Simulation summary

Lu3InS6 (space group #146) was studied in r²SCAN, where its atomic volume equals 23.4 Å³/atom.
CaICl (space group P4/nmm) was studied in r²SCAN, where its atomic volume equals 47.0 Å³/atom.